Relaxed structures from a DFT study of randomly placed Cu atoms on Ru sites in Ru (P63/mmc); 6.2 per 100 lattice sites

They can include metastable forms, forms that only their symmetry keeps from distorting, and reference structures, such as a clean host or a free molecule. Many lattices were held, and may come from another functional. Learned potentials proposed many of the starting structures, and made any amorphous part.

A periodic cell (12 Cu and 180 Ru atoms), relaxed in PBEsol with the lattice free:
192
Lattice="5.355 -9.2722 -8.4763 10.7125 -0.0029 8.4811 -5.3533 -9.275 8.4804" pbc="T T T"
Ru 5.359 -10.815 -5.285
Ru 4.011 -8.497 -5.3
Ru 6.687 -8.517 -5.304
Ru 5.363 -12.368 -3.17
Ru 4.02 -10.052 -3.212
Ru 6.684 -10.049 -3.199
Ru 9.37 -10.027 -3.179
Ru 2.678 -7.714 -3.195
Ru 5.358 -7.734 -3.209
Ru 8.02 -7.717 -3.211
Ru 4.028 -5.422 -3.192
Ru 2.684 -12.364 -3.143
Cu 2.685 -15.45 -1.062
Ru 1.335 -13.136 -1.059
Ru 4.025 -13.126 -1.078
Ru 6.697 -13.123 -1.077
Ru 8.014 -10.794 -1.072
Ru 10.681 -10.815 -1.071
Cu 1.326 -8.487 -1.064
Ru 4.034 -8.506 -1.064
Ru 12.055 -8.494 -1.06
Cu 5.347 -6.174 -1.058
Ru 8.029 -6.213 -1.063
Ru 1.34 -3.866 -1.06
Ru 2.708 -10.796 -1.045
Cu 5.349 -10.841 -1.049
Ru 6.673 -8.499 -1.05
Cu 9.368 -8.502 -1.046
Ru 2.686 -6.202 -1.045
Ru 4.004 -3.874 -1.04
Ru 2.68 -12.361 1.048
Ru 12.054 -10.053 1.048
Ru -0.005 -3.094 1.037
Ru 5.357 -3.093 1.023
Ru 0.002 -17.004 1.069
Ru 2.682 -16.986 1.088
Ru 1.354 -14.69 1.075
Ru 4.013 -14.687 1.084
Ru 6.715 -14.684 1.061
Ru 0.02 -12.367 1.079
Cu 5.357 -12.361 1.053
Ru 8.037 -12.354 1.061
Ru 10.693 -12.363 1.068
Ru 6.697 -10.057 1.077
Ru 1.342 -10.025 1.082
Ru 4.04 -10.046 1.096
Cu 9.375 -10.029 1.063
Ru 14.708 -10.05 1.075
Ru 2.682 -7.753 1.069
Ru 0.001 -7.726 1.105
Ru 5.356 -7.717 1.081
Ru 8.017 -7.738 1.096
Ru 10.713 -7.729 1.079
Ru 13.393 -7.727 1.078
Ru 1.332 -5.416 1.068
Ru 4.031 -5.411 1.087
Ru 6.72 -5.42 1.067
Ru 9.37 -5.417 1.063
Ru 2.675 -3.096 1.067
Ru 1.344 -0.773 1.063
Ru 4.024 -17.787 3.2
Ru -0.001 -15.46 3.195
Ru 2.679 -15.451 3.174
Ru 8.04 -15.451 3.191
Ru 5.361 -15.45 3.183
Ru -1.324 -13.135 3.161
Ru 1.336 -13.136 3.164
Ru 4.027 -13.141 3.205
Ru 6.684 -13.135 3.209
Ru 9.392 -13.129 3.181
Ru 12.048 -13.137 3.179
Ru 0.008 -10.828 3.165
Ru 2.681 -10.826 3.172
Ru 5.359 -10.835 3.185
Ru 8.042 -10.815 3.206
Ru 10.708 -10.815 3.21
Ru 13.382 -10.826 3.194
Ru -1.336 -8.499 3.18
Ru 1.335 -8.485 3.181
Ru 4.025 -8.487 3.178
Ru 6.698 -8.508 3.19
Ru 9.367 -8.502 3.197
Ru 12.061 -8.52 3.185
Ru 0.003 -6.179 3.178
Ru 2.68 -6.185 3.184
Ru 5.36 -6.179 3.165
Ru 8.04 -6.178 3.189
Ru 10.711 -6.189 3.192
Ru 13.387 -6.179 3.182
Cu -1.337 -3.863 3.184
Ru 1.355 -3.867 3.175
Ru 3.993 -3.862 3.192
Cu 6.683 -3.863 3.179
Ru 9.384 -3.863 3.184
Ru 2.681 -1.546 3.168
Ru 5.35 -1.547 3.181
Ru 5.348 -17.003 5.274
Ru 8.036 -17.004 5.301
Ru 1.33 -14.702 5.283
Ru 4.009 -14.692 5.319
Ru 6.7 -14.69 5.303
Ru 9.375 -14.676 5.299
Ru 12.058 -14.694 5.281
Ru -2.679 -12.376 5.293
Cu 0.003 -12.373 5.313
Ru 2.684 -12.367 5.289
Ru 5.341 -12.365 5.294
Ru 8.032 -12.367 5.305
Ru 10.719 -12.364 5.314
Ru 6.699 -10.051 5.301
Ru -1.344 -10.048 5.289
Ru 1.347 -10.047 5.294
Ru 4.017 -10.046 5.31
Ru 9.382 -10.049 5.294
Ru 12.057 -10.038 5.284
Ru -2.663 -7.734 5.273
Ru 0 -7.731 5.313
Ru 2.672 -7.74 5.292
Ru 5.359 -7.727 5.295
Ru 8.032 -7.722 5.301
Ru 10.718 -7.732 5.271
Ru -1.333 -5.404 5.308
Ru 1.341 -5.407 5.295
Ru 4.022 -5.414 5.306
Ru 6.697 -5.398 5.33
Ru 9.383 -5.411 5.271
Ru 12.043 -5.425 5.297
Ru 2.678 -3.078 5.311
Ru 5.356 -3.094 5.314
Ru 8.02 -3.098 5.315
Ru 10.728 -3.089 5.307
Ru 6.694 -0.776 5.308
Ru 9.351 -17.779 7.422
Ru 5.341 -15.453 7.42
Ru 8.051 -15.46 7.417
Ru 10.707 -15.461 7.434
Ru 6.688 -13.159 7.424
Ru 4.013 -13.135 7.432
Ru 9.391 -13.121 7.415
Ru -2.668 -10.858 7.412
Ru -0.009 -10.815 7.437
Ru 2.673 -10.839 7.393
Ru 5.353 -10.819 7.405
Ru 8.043 -10.812 7.426
Ru 10.741 -10.837 7.428
Ru -4.01 -8.501 7.409
Ru -1.333 -8.506 7.43
Ru 1.344 -8.512 7.419
Ru 4.017 -8.505 7.41
Ru 6.711 -8.505 7.42
Ru 9.36 -8.508 7.416
Ru 0.006 -6.188 7.418
Ru 2.654 -6.165 7.415
Ru 5.378 -6.184 7.415
Ru 8.035 -6.184 7.437
Cu 10.728 -6.206 7.421
Ru 4.017 -3.861 7.426
Ru 9.37 -3.863 7.422
Ru 6.688 -3.847 7.415
Ru 8.045 -1.57 7.416
Ru 10.726 -1.522 7.433
Ru 1.35 -13.15 7.452
Ru 6.677 -14.695 9.55
Ru 9.375 -14.678 9.544
Ru 2.671 -12.387 9.541
Ru 5.362 -12.372 9.541
Ru -1.323 -10.052 9.545
Ru 9.366 -10.06 9.531
Cu 4.014 -10.049 9.534
Ru 0 -7.726 9.535
Ru 2.666 -7.708 9.535
Ru 8.043 -7.73 9.541
Ru 4.016 -5.42 9.53
Ru 6.675 -5.406 9.545
Ru 9.374 -5.406 9.528
Ru 8.046 -3.1 9.536
Ru 8.026 -12.368 9.551
Ru 1.332 -10.048 9.559
Ru 6.706 -10.044 9.555
Ru 5.364 -7.725 9.55
Ru 6.682 -13.148 11.668
Ru 2.689 -10.815 11.665
Ru 5.354 -10.82 11.684
Ru 8.042 -10.827 11.669
Ru 1.342 -8.499 11.656
Ru 4.008 -8.527 11.681
Ru 6.706 -8.49 11.65
Ru 5.359 -6.182 11.667
Ru 8.033 -6.185 11.674
Ru 4.018 -10.054 13.776
Ru 6.707 -10.046 13.781
Ru 5.355 -7.73 13.79

A periodic cell (12 Cu and 180 Ru atoms), relaxed in PBEsol with the lattice free:
192
Lattice="-8.0341 9.2737 -4.2402 -2.6774 4.6349 12.7156 10.7163 9.2768 -0.0011" pbc="T T T"
Ru -6.702 8.503 -3.208
Ru -5.354 10.818 -3.172
Ru -2.677 10.826 -3.19
Ru -4.025 13.141 -3.181
Ru -1.323 13.144 -3.191
Ru 0.01 15.457 -3.175
Ru 2.687 15.464 -3.2
Ru 1.357 17.763 -3.195
Cu -4.034 5.407 -1.063
Ru -1.324 5.424 -1.058
Ru 1.331 5.432 -1.057
Ru -5.364 7.709 -1.085
Ru -0.008 7.723 -1.068
Ru 2.678 7.73 -1.055
Ru -6.693 10.024 -1.056
Ru -3.997 10.047 -1.06
Ru -1.358 10.024 -1.067
Cu 1.354 10.059 -1.054
Cu 4.012 10.065 -1.059
Ru -5.366 12.354 -1.062
Ru 0.003 12.381 -1.064
Ru 2.693 12.391 -1.052
Ru 8.038 12.363 -1.051
Ru -1.324 14.671 -1.059
Ru 1.362 14.667 -1.054
Ru 4.014 14.679 -1.075
Ru -0.003 17.009 -1.074
Cu 2.675 17.005 -1.061
Ru -2.7 7.727 -1.041
Ru 6.71 10.052 -1.042
Ru -2.669 12.357 -1.048
Ru 5.347 12.391 -1.032
Ru 6.692 8.506 1.047
Ru -8.024 10.804 1.031
Ru -2.685 10.814 1.039
Ru -6.704 13.133 1.046
Ru -4.013 13.132 1.038
Ru -1.35 13.141 1.041
Ru 1.343 13.133 1.048
Ru 0.034 15.46 1.049
Ru -1.343 17.791 1.044
Ru 0.001 1.543 1.062
Ru -1.329 3.864 1.053
Ru 1.335 3.861 1.057
Ru -2.714 6.145 1.053
Ru -0.021 6.187 1.078
Ru 2.675 6.18 1.058
Ru 5.357 6.181 1.077
Ru -6.71 8.496 1.07
Ru -4.02 8.496 1.065
Ru -1.34 8.5 1.053
Ru 1.352 8.514 1.074
Ru 4.02 8.518 1.085
Ru -5.359 10.819 1.06
Ru -0.001 10.809 1.08
Ru 2.683 10.822 1.09
Ru 5.354 10.817 1.07
Ru 8.021 10.843 1.055
Ru 4.018 13.135 1.06
Ru 6.72 13.188 1.054
Ru -2.668 15.456 1.058
Ru 2.701 15.483 1.066
Cu 5.355 15.464 1.065
Ru 1.344 17.775 1.09
Ru 2.674 12.364 3.143
Ru 5.356 12.377 3.142
Ru 0.003 3.088 3.184
Cu -4.037 5.413 3.18
Ru -1.349 5.404 3.173
Ru 1.327 5.407 3.177
Ru 4.017 5.415 3.181
Ru -2.681 7.725 3.166
Ru -0.008 7.75 3.178
Ru 2.678 7.728 3.179
Ru 5.377 7.732 3.177
Ru -5.367 7.753 3.196
Ru -6.678 10.023 3.198
Ru -4.021 10.039 3.172
Ru -1.336 10.037 3.161
Ru 1.332 10.058 3.155
Ru 4.031 10.075 3.175
Ru 6.698 10.053 3.185
Ru 9.366 10.063 3.165
Cu -8.024 12.354 3.166
Ru -5.355 12.364 3.173
Cu -2.682 12.362 3.181
Ru -0.005 12.354 3.151
Ru 8.048 12.351 3.173
Ru -4.016 14.69 3.168
Ru -1.328 14.691 3.167
Ru 1.368 14.682 3.178
Ru 4.001 14.676 3.184
Ru -2.674 16.997 3.18
Ru 0.002 17.01 3.17
Ru 2.687 17.002 3.178
Ru 1.34 19.317 3.182
Ru -1.35 3.865 5.264
Ru -2.67 6.183 5.321
Ru -0.003 6.179 5.302
Ru 2.668 6.198 5.284
Ru -4.013 8.477 5.303
Ru -1.344 8.489 5.291
Ru 1.356 8.515 5.293
Ru 4.017 8.504 5.287
Ru -8.041 10.823 5.313
Ru -5.335 10.824 5.286
Ru -2.682 10.825 5.319
Cu -0.009 10.815 5.293
Ru 2.681 10.835 5.308
Ru 5.348 10.812 5.308
Ru 8.043 10.824 5.297
Ru -9.362 13.135 5.308
Ru -6.7 13.127 5.318
Ru -4.003 13.136 5.317
Ru -1.323 13.141 5.325
Ru 1.349 13.127 5.302
Cu 4.035 13.133 5.297
Ru 6.712 13.139 5.306
Ru -2.66 15.431 5.299
Ru 2.674 15.435 5.301
Ru -5.351 15.456 5.296
Ru 0.007 15.458 5.282
Ru 5.37 15.464 5.3
Ru -4.018 17.781 5.296
Ru -1.333 17.773 5.302
Ru 1.348 17.756 5.314
Ru 4.026 17.774 5.303
Ru 0 20.111 5.284
Ru -1.335 5.41 7.425
Ru 1.343 5.417 7.421
Ru -5.369 7.706 7.406
Ru -2.669 7.704 7.431
Ru 0.005 7.735 7.409
Ru 2.687 7.696 7.432
Ru -6.692 10.045 7.426
Ru -4.015 10.044 7.402
Ru -1.333 10.047 7.437
Ru 6.697 10.047 7.426
Ru 1.336 10.054 7.439
Ru 4.023 10.053 7.411
Ru -8.035 12.36 7.406
Ru -5.349 12.365 7.419
Ru -2.667 12.364 7.416
Ru 0.006 12.351 7.437
Ru 2.685 12.372 7.443
Ru 5.379 12.374 7.446
Ru 8.038 12.363 7.427
Ru -6.695 14.684 7.416
Ru -4.021 14.684 7.409
Ru -1.328 14.691 7.426
Ru 1.349 14.689 7.424
Ru 4.02 14.69 7.423
Ru 6.697 14.682 7.373
Ru -5.352 17.004 7.425
Ru -2.676 16.998 7.406
Ru 0.013 17.009 7.408
Ru 2.684 17.002 7.381
Ru -1.329 19.318 7.423
Ru 1.342 19.307 7.395
Ru 0.011 21.638 7.435
Ru -2.68 6.176 9.547
Ru -0.021 6.179 9.532
Ru -4.027 8.51 9.53
Ru -1.342 8.505 9.538
Ru 1.348 8.498 9.54
Ru -8.015 10.804 9.523
Ru -5.356 10.815 9.496
Ru -2.692 10.804 9.532
Ru -0.004 10.819 9.522
Ru 2.686 10.829 9.535
Ru -6.699 13.116 9.541
Ru -4.018 13.136 9.534
Ru 4.015 13.149 9.518
Ru 6.705 13.14 9.543
Ru -1.318 13.169 9.527
Ru 1.343 13.152 9.523
Ru -2.678 15.446 9.528
Ru 0.019 15.445 9.505
Ru 2.69 15.455 9.539
Cu 5.37 15.457 9.526
Ru -1.349 17.769 9.529
Cu 1.352 17.771 9.535
Ru 4.023 17.782 9.533
Ru 5.365 10.815 9.551
Ru -0.001 7.73 11.638
Ru 1.334 10.072 11.648
Ru 4.012 10.065 11.644
Ru 2.689 12.364 11.65
Ru 5.358 12.37 11.649
Ru -1.336 5.411 11.66
Ru -2.682 7.722 11.659
Ru 6.657 14.701 11.67

A periodic cell (12 Cu and 180 Ru atoms), relaxed in PBEsol with the lattice free:
192
Lattice="1.3341 -2.3175 12.7059 -12.0593 -6.9607 0.0042 6.6966 -11.5933 -4.239" pbc="T T T"
Ru -5.359 -17.006 -3.182
Ru -2.679 -17.008 -3.183
Ru -4.02 -14.693 -3.166
Ru -1.349 -14.692 -3.18
Ru 1.349 -14.705 -3.181
Ru -0.009 -12.371 -3.156
Cu 2.67 -12.375 -3.18
Ru 5.372 -12.367 -3.186
Ru 4.02 -10.051 -3.18
Ru -5.355 -15.458 -1.073
Ru -2.677 -15.464 -1.086
Ru -0.014 -15.465 -1.059
Ru -6.704 -13.151 -1.076
Ru -4.023 -13.16 -1.088
Ru 1.33 -13.157 -1.051
Ru -1.341 -13.145 -1.072
Ru 4.014 -13.132 -1.067
Ru -8.038 -10.837 -1.08
Ru -5.361 -10.824 -1.055
Ru 0.01 -10.849 -1.069
Ru 5.352 -10.837 -1.081
Ru -6.699 -8.505 -1.053
Ru -4.018 -8.505 -1.069
Ru -1.34 -8.507 -1.05
Ru 1.343 -8.495 -1.059
Ru 4.019 -8.505 -1.055
Ru -2.675 -6.192 -1.051
Ru -0.005 -6.189 -1.063
Ru 2.693 -6.192 -1.07
Ru 1.345 -3.866 -1.059
Ru -4.029 -17.796 -1.043
Ru -2.683 -10.831 -1.048
Ru 2.686 -10.848 -1.039
Ru -2.704 -12.371 1.05
Ru 2.688 -12.384 1.048
Ru 5.347 -12.355 1.041
Ru -4.017 -10.054 1.046
Ru -1.36 -10.055 1.037
Ru -2.673 -3.105 1.038
Ru -0.001 -3.1 1.046
Ru -5.381 -16.997 1.066
Ru -2.665 -16.993 1.057
Ru -6.704 -14.68 1.055
Cu -4.027 -14.697 1.052
Ru -1.348 -14.685 1.058
Ru 1.32 -14.694 1.059
Cu -8.045 -12.374 1.059
Ru -5.354 -12.37 1.057
Cu -0.005 -12.36 1.063
Ru -9.381 -10.051 1.06
Ru -6.692 -10.057 1.07
Ru 4.018 -10.057 1.066
Ru 1.346 -10.03 1.052
Ru -10.726 -7.75 1.069
Ru -5.369 -7.751 1.071
Ru -2.673 -7.76 1.066
Ru 2.683 -7.759 1.066
Ru -8.038 -7.737 1.054
Ru 0.002 -7.732 1.065
Ru -6.69 -5.4 1.059
Ru -4.018 -5.405 1.05
Ru -1.325 -5.383 1.053
Ru 1.325 -5.41 1.065
Ru -4.038 -17.775 3.157
Cu -1.341 -17.776 3.172
Ru -2.698 -15.452 3.188
Ru 2.671 -15.456 3.153
Ru -5.367 -15.436 3.178
Ru -0.012 -15.432 3.173
Ru -4.027 -13.173 3.191
Ru 1.311 -13.156 3.197
Ru -6.715 -13.141 3.201
Ru -1.338 -13.135 3.189
Ru 4.014 -13.132 3.17
Ru 6.687 -13.135 3.183
Ru -8.048 -10.835 3.191
Ru -5.362 -10.823 3.184
Cu -2.679 -10.821 3.175
Ru 0.012 -10.833 3.195
Ru 2.653 -10.826 3.166
Ru 5.384 -10.817 3.157
Ru -9.38 -8.508 3.183
Ru -6.694 -8.494 3.187
Ru -4.018 -8.479 3.177
Ru -1.345 -8.47 3.175
Ru 1.325 -8.487 3.157
Ru 4.016 -8.505 3.18
Ru -8.039 -6.184 3.187
Ru -5.359 -6.199 3.17
Ru -2.673 -6.198 3.167
Ru -0.007 -6.202 3.152
Ru 2.689 -6.181 3.192
Cu -3.997 -3.865 3.178
Cu -1.353 -3.874 3.199
Ru 1.346 -3.861 3.182
Ru 0.003 -1.542 3.186
Ru -4.025 -19.333 5.299
Cu -5.37 -17.004 5.291
Ru -2.679 -17.013 5.3
Ru -0.031 -17.001 5.297
Ru -6.722 -14.68 5.288
Ru -4.025 -14.678 5.287
Ru -1.354 -14.686 5.279
Ru 1.334 -14.689 5.296
Ru 4.02 -14.668 5.303
Ru -8.04 -12.388 5.28
Ru -5.368 -12.374 5.266
Ru -2.69 -12.355 5.313
Ru -0.013 -12.373 5.285
Ru 2.658 -12.351 5.285
Ru 5.349 -12.37 5.285
Ru -9.387 -10.062 5.301
Ru 3.998 -10.055 5.28
Ru -6.707 -10.05 5.297
Ru -4.014 -10.029 5.308
Ru -1.348 -10.042 5.297
Ru 1.35 -10.046 5.29
Ru -10.725 -7.754 5.31
Ru -8.054 -7.703 5.281
Ru -5.347 -7.725 5.305
Ru -2.696 -7.734 5.306
Cu -0.013 -7.706 5.304
Ru 2.672 -7.724 5.295
Ru -6.687 -5.413 5.267
Ru -4.034 -5.378 5.297
Cu -1.34 -5.416 5.287
Ru 1.343 -5.4 5.28
Ru -2.684 -3.079 5.336
Ru -0.011 -3.091 5.31
Ru -4.045 -17.753 7.418
Ru -1.348 -17.78 7.397
Ru -5.364 -15.468 7.43
Ru -2.692 -15.461 7.397
Ru -0.004 -15.457 7.411
Ru 2.677 -15.455 7.376
Cu -6.704 -13.14 7.411
Ru -4.015 -13.137 7.42
Ru -1.365 -13.141 7.414
Ru 1.329 -13.146 7.416
Ru 4.005 -13.143 7.4
Ru 6.692 -13.14 7.411
Ru -8.05 -10.817 7.415
Ru -5.372 -10.796 7.409
Ru -2.683 -10.819 7.394
Ru -0.008 -10.818 7.397
Ru 2.681 -10.808 7.401
Ru 5.353 -10.812 7.432
Ru -9.38 -8.526 7.417
Ru -6.698 -8.501 7.413
Ru -4.037 -8.515 7.419
Ru -1.332 -8.491 7.426
Ru 1.319 -8.501 7.421
Ru 4.004 -8.512 7.404
Ru -5.347 -6.182 7.416
Ru -2.698 -6.173 7.436
Ru 2.663 -6.184 7.414
Ru -1.342 -3.882 7.412
Ru 1.345 -3.853 7.396
Ru 0.013 -6.184 7.46
Ru -5.376 -17.025 9.525
Ru -4.029 -14.686 9.527
Ru -1.34 -14.692 9.527
Ru -8.036 -12.373 9.544
Ru -5.38 -12.366 9.537
Ru -2.684 -12.367 9.542
Ru -0.011 -12.366 9.51
Ru 2.667 -12.364 9.526
Ru -4.025 -10.051 9.535
Ru 1.341 -10.067 9.54
Ru 4.008 -10.057 9.523
Ru -9.398 -10.036 9.537
Ru -6.707 -10.046 9.532
Ru -1.344 -10.048 9.529
Ru -8.043 -7.722 9.547
Ru -5.365 -7.726 9.532
Ru -2.689 -7.73 9.537
Ru -0.005 -7.725 9.536
Ru 2.676 -7.731 9.528
Ru -4.025 -5.409 9.529
Ru -1.348 -5.412 9.516
Ru 1.335 -5.405 9.535
Ru -0.007 -3.091 9.534
Ru -6.707 -14.683 9.557
Ru -8.047 -10.819 11.648
Ru -4.02 -8.505 11.649
Ru -1.351 -3.856 11.636
Ru 1.339 -3.862 11.64
Ru -9.38 -8.511 11.657
Ru -6.697 -8.505 11.658
Ru -5.364 -6.175 11.656
Ru -2.685 -6.18 11.659
Ru -0.001 -6.178 11.656
